DFT results

Crystal; Symmetry; System; Theory; Remark; Result
CuPtTe4; P2/m; Cu-site Co (Co_Cu), 1 out of 8; SevenNet-l3i5 (machine-learned potential); -; energy of substitution -0.6 eV
Pd7ZnSb2As2; C2/m; Ga substituting for Zn, 1 in 4; r2SCAN; -; energy of substitution -0.7 eV
ordered TiPdIn0.5Ga0.5; P-6m2; Ti-site Mn (Mn_Ti), 1 out of 12; PBEsol; -; "electronic DOS in a window of about ±0.4 eV centered on the Fermi energy 0.695 states/eV per atom; spin polarization around the Fermi energy -0.81 %; total spin moment ms of the cell 3.42 μB; maximum local spin moment 3.438 μB"
Hf2Ni12P7; P-6; -; r²SCAN-L; -; electronic DOS in a window of about ±0.4 eV centered on the Fermi energy 0.480 states/eV per atom
Ir3Si; I4/mcm; Si-site Li (Li_Si), 1 out of 8; r2SCAN; -; electronic DOS in a window of about ±0.4 eV centered on the Fermi energy 0.639 states/eV per atom
Ti2Mo2C3; R-3m; N substituting for C (next to 6 Ti), 1 in 12; r2SCAN; -; energy of substitution -2.2 eV
AgCu3In (001); P-1; 6.1 Å slab; HSE06; doubtful; electronic DOS in a window of about ±0.2 eV centered on the Fermi energy 0.257 states/eV per atom
dizirconium silicide (100); I4/mmm; 7.7 Å slab; HSE06; -; electronic DOS in a window of about ±0.2 eV centered on the Fermi energy 0.838 states/eV per atom